Computed values

superlattice built from repeated rutile TiO2/SnO2 (100) bilayers, cation planes per layer: 3/1, stress: 0, space group: P2, axes: ideal rutile | r2SCAN+rVV10 (remark: this method missed its lab check; functionals disagree on whether it's polar; the cell is polar, so this may be a frozen ferroelectric's response; undoped rutile TiO2 comes out much too soft) | frequency of the soft mode polarized along a: 218 1/cm | ω_soft (E ∥ b): 180 1/cm | wavenumber of the soft transverse optical phonon polarised along c: 59 1/cm | soft-mode share of the a-axis lattice permittivity: 0.54 | fractional soft-mode contribution to ε_ion along b: 0.12 | relative weight of the soft mode in the phonon part of the permittivity (E ∥ c): 0.92
B-doped anatase TiO2 with 2 B substituting for Ti and 1 oxygen vacancy per 12 formula units, most stable of the configurations tested, unstressed, P1 space group, axes in the ideal anatase setting with a ≤ b | DFT-LDA (remark: the same calculation in r2SCAN+rVV10 missed its lab check) | frequency of the soft mode polarized along a: 282 1/cm | ω_soft (E ∥ b): 262 1/cm | wavenumber of the soft transverse optical phonon polarised along c: 340 1/cm | soft-mode share of the a-axis lattice permittivity: 0.10 | fractional soft-mode contribution to ε_ion along b: 0.09 | relative weight of the soft mode in the phonon part of the permittivity (E ∥ c): 0.08
Ruddlesden-Popper Ba3Zr2O7, (001) film at +2% biaxial strain, space group Cmcm, the ideal Ruddlesden-Popper cell's axes a ≤ b | r2SCAN+rVV10 (remark: this method missed its lab check; r2SCAN+rVV10 missed a lab check of how strain shifts anatase's soft mode) | frequency of the soft mode polarized along a: 82 1/cm | ω_soft (E ∥ b): 82 1/cm | wavenumber of the soft transverse optical phonon polarised along c: 128 1/cm | soft-mode share of the a-axis lattice permittivity: 0.41 | fractional soft-mode contribution to ε_ion along b: 0.41 | relative weight of the soft mode in the phonon part of the permittivity (E ∥ c): 0.12
superlattice built from repeated rutile TiO2/ZrO2 (100) bilayers, cation planes per layer: 5/1, stress: 0, space group: P2, axes: ideal rutile | DFT-LDA (remark: the same calculation in r2SCAN+rVV10 missed its lab check; the rutile cell can't hold a distortion that may lower it; functionals disagree on how polar it is; the cell is polar, so this may be a frozen ferroelectric's response; its symmetry isn't settled; undoped rutile TiO2 comes out much too soft) | frequency of the soft mode polarized along a: 128 1/cm | ω_soft (E ∥ b): 128 1/cm | wavenumber of the soft transverse optical phonon polarised along c: 18 1/cm | soft-mode share of the a-axis lattice permittivity: 0.22 | fractional soft-mode contribution to ε_ion along b: 0.54 | relative weight of the soft mode in the phonon part of the permittivity (E ∥ c): 0.99
a (001) superlattice of perovskite SrTiO3 and BaZrO3, 3 and 1 cation planes in turn, stress-free, space group Pc, pseudocubic axes a ≤ b | r2SCAN+rVV10 (remark: this method missed its lab check; the cell is polar, so this may be a frozen ferroelectric's response; omits the quantum motion that keeps real SrTiO3 non-polar) | frequency of the soft mode polarized along a: 136 1/cm | ω_soft (E ∥ b): 136 1/cm | wavenumber of the soft transverse optical phonon polarised along c: 153 1/cm | soft-mode share of the a-axis lattice permittivity: 0.18 | fractional soft-mode contribution to ε_ion along b: 0.18 | relative weight of the soft mode in the phonon part of the permittivity (E ∥ c): 0.49
Ba-doped Sr2TiO4 (Ruddlesden-Popper phase, 1 Sr replaced per 4 formula units), P4mm, fully optimized at zero pressure, axes referred to the Ruddlesden-Popper aristotype, a ≤ b | DFT (PBEsol) (remark: the same calculation in r2SCAN+rVV10 missed its lab check; the cell is polar, so this may be a frozen ferroelectric's response) | frequency of the soft mode polarized along a: 99 1/cm | ω_soft (E ∥ b): 99 1/cm | wavenumber of the soft transverse optical phonon polarised along c: 207 1/cm | soft-mode share of the a-axis lattice permittivity: 0.27 | fractional soft-mode contribution to ε_ion along b: 0.27 | relative weight of the soft mode in the phonon part of the permittivity (E ∥ c): 0.33
SrSnO3 in its perovskite form, (110) layer biaxially strained by 0%, P-1 space group, pseudocubic a axis no longer than b | DFT (PBEsol) (remark: the same calculation in r2SCAN+rVV10 missed its lab check; functionals give different space groups; r2SCAN+rVV10 missed a lab check of how strain shifts anatase's soft mode) | frequency of the soft mode polarized along a: 119 1/cm | ω_soft (E ∥ b): 151 1/cm | wavenumber of the soft transverse optical phonon polarised along c: 151 1/cm | soft-mode share of the a-axis lattice permittivity: 0.13 | fractional soft-mode contribution to ε_ion along b: 0.11 | relative weight of the soft mode in the phonon part of the permittivity (E ∥ c): 0.13
TiO2 in the rutile structure with W on 1 of the Ti sites and N on 2 of the O sites in 8 formula units, most stable configuration found, cell and ions fully relaxed, Cm symmetry, ideal rutile axes (a ≤ b) | r2SCAN+rVV10 (remark: this method missed its lab check; the cell is polar, so this may be a frozen ferroelectric's response; undoped rutile TiO2 comes out much too soft) | frequency of the soft mode polarized along a: 44 1/cm | ω_soft (E ∥ b): 44 1/cm | wavenumber of the soft transverse optical phonon polarised along c: 61 1/cm | soft-mode share of the a-axis lattice permittivity: 0.41 | fractional soft-mode contribution to ε_ion along b: 0.41 | relative weight of the soft mode in the phonon part of the permittivity (E ∥ c): 0.22
oxygen-deficient Ba-doped rutile TiO2 (1 Ti-site Ba and 1 O vacancy in 12 f.u.), most stable configuration found, cell and ions fully relaxed, P1 symmetry, ideal rutile axes (a ≤ b) | r2SCAN+rVV10 (remark: this method missed its lab check; the rutile cell is probably only metastable; the rutile cell is partly reconstructed; the rutile cell can't hold a distortion that may lower it; the cell is polar, so this may be a frozen ferroelectric's response; undoped rutile TiO2 comes out much too soft) | frequency of the soft mode polarized along a: 168 1/cm | ω_soft (E ∥ b): 168 1/cm | wavenumber of the soft transverse optical phonon polarised along c: 105 1/cm | soft-mode share of the a-axis lattice permittivity: 0.17 | fractional soft-mode contribution to ε_ion along b: 0.15 | relative weight of the soft mode in the phonon part of the permittivity (E ∥ c): 0.16
SrTiO3 (perovskite, 4 f.u.) with Ga-for-Ti substitution (×2) and O vacancy (×1), lowest arrangement found, stress-free, space group Amm2, pseudocubic axes a ≤ b ≤ c | DFT (PBEsol) (remark: the same calculation in r2SCAN+rVV10 missed its lab check; the cell is polar, so this may be a frozen ferroelectric's response; omits the quantum motion that keeps real SrTiO3 non-polar) | frequency of the soft mode polarized along a: 70 1/cm | ω_soft (E ∥ b): 83 1/cm | wavenumber of the soft transverse optical phonon polarised along c: 110 1/cm | soft-mode share of the a-axis lattice permittivity: 0.37 | fractional soft-mode contribution to ε_ion along b: 0.61 | relative weight of the soft mode in the phonon part of the permittivity (E ∥ c): 0.39
oxygen-deficient La-doped rutile TiO2 (2 Ti-site La and 1 O vacancy in 8 f.u.), (001) film at a biaxial strain of -2%, lowest-energy atomic arrangement found, space group P1, ideal rutile basis with a ≤ b | DFT (PBEsol) (remark: the same calculation in r2SCAN+rVV10 missed its lab check; the rutile cell is partly reconstructed; r2SCAN+rVV10 missed a lab check of how strain shifts anatase's soft mode; undoped rutile TiO2 comes out much too soft) | frequency of the soft mode polarized along a: 209 1/cm | ω_soft (E ∥ b): 221 1/cm | wavenumber of the soft transverse optical phonon polarised along c: 120 1/cm | soft-mode share of the a-axis lattice permittivity: 0.11 | fractional soft-mode contribution to ε_ion along b: 0.18 | relative weight of the soft mode in the phonon part of the permittivity (E ∥ c): 0.11
rock-salt MgO supercell with 1 of its 16 Mg atoms replaced by Be, (111) film clamped to the lattice of NbN, space group Cm, pseudocubic axes a ≤ b ≤ c | DFT-LDA (remark: the same calculation in r2SCAN+rVV10 missed its lab check; r2SCAN+rVV10 missed a lab check of how strain shifts anatase's soft mode) | frequency of the soft mode polarized along a: 325 1/cm | ω_soft (E ∥ b): 325 1/cm | wavenumber of the soft transverse optical phonon polarised along c: 325 1/cm | soft-mode share of the a-axis lattice permittivity: 0.12 | fractional soft-mode contribution to ε_ion along b: 0.12 | relative weight of the soft mode in the phonon part of the permittivity (E ∥ c): 0.12
oxygen-deficient Al-doped rutile TiO2 (2 Ti-site Al and 1 O vacancy in 16 f.u.), most stable candidate in the search, +2% biaxially strained (001) layer with Cm symmetry, rutile prototype axes with b ≥ a | DFT-LDA (remark: the same calculation in r2SCAN+rVV10 missed its lab check; the rutile cell can't hold a distortion that may lower it; the cell is polar, so this may be a frozen ferroelectric's response; r2SCAN+rVV10 missed a lab check of how strain shifts anatase's soft mode; undoped rutile TiO2 comes out much too soft) | frequency of the soft mode polarized along a: 44 1/cm | ω_soft (E ∥ b): 44 1/cm | wavenumber of the soft transverse optical phonon polarised along c: 44 1/cm | soft-mode share of the a-axis lattice permittivity: 0.56 | fractional soft-mode contribution to ε_ion along b: 0.56 | relative weight of the soft mode in the phonon part of the permittivity (E ∥ c): 0.48
rutile TiO2 with 1 Sc for Ti and 1 interstitial H in 16 formula units, lowest arrangement found, stress-free, space group P1, the ideal rutile cell's axes a ≤ b | DFT (PBEsol) (remark: the same calculation in r2SCAN+rVV10 missed its lab check; the rutile cell can't hold a distortion that may lower it; functionals disagree on how polar it is; the cell is polar, so this may be a frozen ferroelectric's response; undoped rutile TiO2 comes out much too soft) | frequency of the soft mode polarized along a: 62 1/cm | ω_soft (E ∥ b): 75 1/cm | wavenumber of the soft transverse optical phonon polarised along c: 72 1/cm | soft-mode share of the a-axis lattice permittivity: 0.11 | fractional soft-mode contribution to ε_ion along b: 0.14 | relative weight of the soft mode in the phonon part of the permittivity (E ∥ c): 0.20
NaCl-type BeO, stress-free, space group Fm-3m, pseudocubic axes a ≤ b ≤ c | DFT (PBEsol) (remark: the same calculation in r2SCAN+rVV10 missed its lab check; the rock-salt cell is probably only metastable; the soft mode is very sensitive to the pseudopotentials) | frequency of the soft mode polarized along a: 130 1/cm | ω_soft (E ∥ b): 130 1/cm | wavenumber of the soft transverse optical phonon polarised along c: 130 1/cm | soft-mode share of the a-axis lattice permittivity: 1 | fractional soft-mode contribution to ε_ion along b: 1 | relative weight of the soft mode in the phonon part of the permittivity (E ∥ c): 1
oxygen-deficient Al-doped rutile TiO2 (2 Ti-site Al and 1 O vacancy in 8 f.u.), most stable candidate in the search, -1% biaxially strained (110) layer with Cm symmetry, rutile prototype axes with b ≥ a | DFT (PBEsol) (remark: the same calculation in r2SCAN+rVV10 missed its lab check; the cell is polar, so this may be a frozen ferroelectric's response; r2SCAN+rVV10 missed a lab check of how strain shifts anatase's soft mode; undoped rutile TiO2 comes out much too soft) | frequency of the soft mode polarized along a: 265 1/cm | ω_soft (E ∥ b): 265 1/cm | wavenumber of the soft transverse optical phonon polarised along c: 135 1/cm | soft-mode share of the a-axis lattice permittivity: 0.16 | fractional soft-mode contribution to ε_ion along b: 0.16 | relative weight of the soft mode in the phonon part of the permittivity (E ∥ c): 0.11
anatase TiO2 with 1 Ga for Ti and 1 P for Ti in 16 formula units, lowest arrangement found, stress-free, space group P1, the ideal anatase cell's axes a ≤ b | r2SCAN+rVV10 (remark: this method missed its lab check; the cell is polar, so this may be a frozen ferroelectric's response) | frequency of the soft mode polarized along a: 257 1/cm | ω_soft (E ∥ b): 161 1/cm | wavenumber of the soft transverse optical phonon polarised along c: 319 1/cm | soft-mode share of the a-axis lattice permittivity: 0.14 | fractional soft-mode contribution to ε_ion along b: 0.11 | relative weight of the soft mode in the phonon part of the permittivity (E ∥ c): 0.15
anatase TiO2, (112) film at -0.5% biaxial strain, space group C2/c, the ideal anatase cell's axes a ≤ b | r2SCAN+rVV10 (remark: this method missed its lab check; r2SCAN+rVV10 missed a lab check of how strain shifts anatase's soft mode) | frequency of the soft mode polarized along a: 240 1/cm | ω_soft (E ∥ b): 240 1/cm | wavenumber of the soft transverse optical phonon polarised along c: 343 1/cm | soft-mode share of the a-axis lattice permittivity: 0.42 | fractional soft-mode contribution to ε_ion along b: 0.42 | relative weight of the soft mode in the phonon part of the permittivity (E ∥ c): 1
anatase TiO2 supercell of 8 formula units containing 2 N substituted for O and 1 O vacancy, most stable configuration found, cell and ions fully relaxed, C2/m symmetry, ideal anatase axes (a ≤ b) | DFT (PBEsol) (remark: the same calculation in r2SCAN+rVV10 missed its lab check) | frequency of the soft mode polarized along a: 277 1/cm | ω_soft (E ∥ b): 49 1/cm | wavenumber of the soft transverse optical phonon polarised along c: 334 1/cm | soft-mode share of the a-axis lattice permittivity: 0.47 | fractional soft-mode contribution to ε_ion along b: 0.28 | relative weight of the soft mode in the phonon part of the permittivity (E ∥ c): 0.43
Sc-doped rutile TiO2 with 2 Sc replacing Ti and 2 interstitial Li per 8 formula units, most stable configuration found, cell and ions fully relaxed, C2 symmetry, ideal rutile axes (a ≤ b) | DFT-LDA (remark: the same calculation in r2SCAN+rVV10 missed its lab check; the cell is polar, so this may be a frozen ferroelectric's response; undoped rutile TiO2 comes out much too soft) | frequency of the soft mode polarized along a: 197 1/cm | ω_soft (E ∥ b): 211 1/cm | wavenumber of the soft transverse optical phonon polarised along c: 93 1/cm | soft-mode share of the a-axis lattice permittivity: 0.19 | fractional soft-mode contribution to ε_ion along b: 0.70 | relative weight of the soft mode in the phonon part of the permittivity (E ∥ c): 0.21
oxygen-deficient Y-doped rutile TiO2 (2 Ti-site Y and 1 O vacancy in 8 f.u.), most stable of the arrangements considered, (110) epilayer, 0% equibiaxial strain, symmetry Imm2, ideal rutile lattice directions, a no longer than b | DFT-LDA (remark: the same calculation in r2SCAN+rVV10 missed its lab check; for one orientation of the dopants; r2SCAN+rVV10 missed a lab check of how strain shifts anatase's soft mode; undoped rutile TiO2 comes out much too soft) | frequency of the soft mode polarized along a: 251 1/cm | ω_soft (E ∥ b): 251 1/cm | wavenumber of the soft transverse optical phonon polarised along c: 131 1/cm | soft-mode share of the a-axis lattice permittivity: 0.30 | fractional soft-mode contribution to ε_ion along b: 0.30 | relative weight of the soft mode in the phonon part of the permittivity (E ∥ c): 0.21
Al-doped rutile TiO2 with 1 Al replacing Ti and 1 interstitial H per 16 formula units, most stable configuration found, cell and ions fully relaxed, P1 symmetry, ideal rutile axes (a ≤ b) | DFT-LDA (remark: the same calculation in r2SCAN+rVV10 missed its lab check; the rutile cell can't hold a distortion that may lower it; undoped rutile TiO2 comes out much too soft) | frequency of the soft mode polarized along a: 139 1/cm | ω_soft (E ∥ b): 80 1/cm | wavenumber of the soft transverse optical phonon polarised along c: 86 1/cm | soft-mode share of the a-axis lattice permittivity: 0.17 | fractional soft-mode contribution to ε_ion along b: 0.14 | relative weight of the soft mode in the phonon part of the permittivity (E ∥ c): 0.13
RP-phase Ba2ZrO4, (001) film at -2% biaxial strain, space group Cmce, the ideal Ruddlesden-Popper cell's axes a ≤ b | DFT-LDA (remark: the same calculation in r2SCAN+rVV10 missed its lab check; r2SCAN+rVV10 missed a lab check of how strain shifts anatase's soft mode) | frequency of the soft mode polarized along a: 116 1/cm | ω_soft (E ∥ b): 116 1/cm | wavenumber of the soft transverse optical phonon polarised along c: 160 1/cm | soft-mode share of the a-axis lattice permittivity: 0.28 | fractional soft-mode contribution to ε_ion along b: 0.28 | relative weight of the soft mode in the phonon part of the permittivity (E ∥ c): 0.50
perovskite BaTiO3 with 1 Ge for Ti in 8 formula units, stress-free, space group R3m, pseudocubic axes a ≤ b ≤ c | DFT-LDA (remark: the same calculation in r2SCAN+rVV10 missed its lab check; the cell is polar, so this may be a frozen ferroelectric's response) | frequency of the soft mode polarized along a: 134 1/cm | ω_soft (E ∥ b): 134 1/cm | wavenumber of the soft transverse optical phonon polarised along c: 134 1/cm | soft-mode share of the a-axis lattice permittivity: 0.44 | fractional soft-mode contribution to ε_ion along b: 0.44 | relative weight of the soft mode in the phonon part of the permittivity (E ∥ c): 0.44
CaTiO3 in its perovskite form, (001) film at +3% biaxial strain, space group Pmn21, pseudocubic axes a ≤ b | DFT-LDA (remark: the same calculation in r2SCAN+rVV10 missed its lab check; the cell is polar, so this may be a frozen ferroelectric's response; r2SCAN+rVV10 missed a lab check of how strain shifts anatase's soft mode) | frequency of the soft mode polarized along a: 172 1/cm | ω_soft (E ∥ b): 172 1/cm | wavenumber of the soft transverse optical phonon polarised along c: 161 1/cm | soft-mode share of the a-axis lattice permittivity: 0.15 | fractional soft-mode contribution to ε_ion along b: 0.15 | relative weight of the soft mode in the phonon part of the permittivity (E ∥ c): 0.19
rutile TiO2 with 1 Ti replaced by Zr in a supercell of 8 formula units, (110) film, 0% biaxial strain, space group C2/m, ideal rutile axes with a ≤ b | DFT (PBEsol) (remark: the same calculation in r2SCAN+rVV10 missed its lab check; for one orientation of the dopants; r2SCAN+rVV10 missed a lab check of how strain shifts anatase's soft mode; undoped rutile TiO2 comes out much too soft) | frequency of the soft mode polarized along a: 36 1/cm | ω_soft (E ∥ b): 36 1/cm | wavenumber of the soft transverse optical phonon polarised along c: 70 1/cm | soft-mode share of the a-axis lattice permittivity: 0.12 | fractional soft-mode contribution to ε_ion along b: 0.12 | relative weight of the soft mode in the phonon part of the permittivity (E ∥ c): 0.64
TiO2 in the rutile structure, I-4 phase, (001) film epitaxially constrained to the SnO2 lattice, ideal rutile frame with a ≤ b | DFT (PBEsol) (remark: the same calculation in r2SCAN+rVV10 missed its lab check; r2SCAN+rVV10 missed a lab check of how strain shifts anatase's soft mode; undoped rutile TiO2 comes out much too soft) | frequency of the soft mode polarized along a: 120 1/cm | ω_soft (E ∥ b): 120 1/cm | wavenumber of the soft transverse optical phonon polarised along c: 157 1/cm | soft-mode share of the a-axis lattice permittivity: 0.56 | fractional soft-mode contribution to ε_ion along b: 0.56 | relative weight of the soft mode in the phonon part of the permittivity (E ∥ c): 0.63
oxygen-deficient La-doped rutile TiO2 (2 Ti-site La and 1 O vacancy in 12 f.u.), most stable configuration found, cell and ions fully relaxed, P1 symmetry, ideal rutile axes (a ≤ b) | DFT-LDA (remark: the same calculation in r2SCAN+rVV10 missed its lab check; the rutile cell is probably only metastable; the rutile cell is partly reconstructed; the rutile cell can't hold a distortion that may lower it; the cell is polar, so this may be a frozen ferroelectric's response; undoped rutile TiO2 comes out much too soft) | frequency of the soft mode polarized along a: 192 1/cm | ω_soft (E ∥ b): 57 1/cm | wavenumber of the soft transverse optical phonon polarised along c: 67 1/cm | soft-mode share of the a-axis lattice permittivity: 0.12 | fractional soft-mode contribution to ε_ion along b: 0.13 | relative weight of the soft mode in the phonon part of the permittivity (E ∥ c): 0.11
Sn-substituted perovskite BaTiO3 (2 Sn on Ti sites per 8 formula units), SG Cm, 1 SQS, stress = 0, pseudocubic a ≤ b ≤ c | DFT (PBEsol) (remark: the same calculation in r2SCAN+rVV10 missed its lab check; the cell is polar, so this may be a frozen ferroelectric's response) | frequency of the soft mode polarized along a: 214 1/cm | ω_soft (E ∥ b): 214 1/cm | wavenumber of the soft transverse optical phonon polarised along c: 131 1/cm | soft-mode share of the a-axis lattice permittivity: 0.35 | fractional soft-mode contribution to ε_ion along b: 0.35 | relative weight of the soft mode in the phonon part of the permittivity (E ∥ c): 0.10
RP-phase Sr3Zr2O7, (001) film at -2% biaxial strain, space group Cmc21, the ideal Ruddlesden-Popper cell's axes a ≤ b | DFT (PBEsol) (remark: the same calculation in r2SCAN+rVV10 missed its lab check; r2SCAN+rVV10 missed a lab check of how strain shifts anatase's soft mode) | frequency of the soft mode polarized along a: 140 1/cm | ω_soft (E ∥ b): 140 1/cm | wavenumber of the soft transverse optical phonon polarised along c: 188 1/cm | soft-mode share of the a-axis lattice permittivity: 0.13 | fractional soft-mode contribution to ε_ion along b: 0.13 | relative weight of the soft mode in the phonon part of the permittivity (E ∥ c): 0.17
anatase-phase TiO2 in which 1 Zn and 2 Ta replace Ti atoms in a cell of 8 formula units, most stable of the configurations considered, cell and ions relaxed without stress, Cm (No. 8), a ≤ b along the ideal anatase axes | DFT (PBEsol) (remark: the same calculation in r2SCAN+rVV10 missed its lab check; the cell is polar, so this may be a frozen ferroelectric's response) | frequency of the soft mode polarized along a: 50 1/cm | ω_soft (E ∥ b): 48 1/cm | wavenumber of the soft transverse optical phonon polarised along c: 282 1/cm | soft-mode share of the a-axis lattice permittivity: 0.30 | fractional soft-mode contribution to ε_ion along b: 0.13 | relative weight of the soft mode in the phonon part of the permittivity (E ∥ c): 0.17
Pb-doped Sr2TiO4 (Ruddlesden-Popper phase, 1 Sr replaced per 4 formula units), stress-free, space group Cm, the ideal Ruddlesden-Popper cell's axes a ≤ b | DFT-LDA (remark: the same calculation in r2SCAN+rVV10 missed its lab check; the cell is polar, so this may be a frozen ferroelectric's response) | frequency of the soft mode polarized along a: 135 1/cm | ω_soft (E ∥ b): 134 1/cm | wavenumber of the soft transverse optical phonon polarised along c: 212 1/cm | soft-mode share of the a-axis lattice permittivity: 0.22 | fractional soft-mode contribution to ε_ion along b: 0.27 | relative weight of the soft mode in the phonon part of the permittivity (E ∥ c): 0.11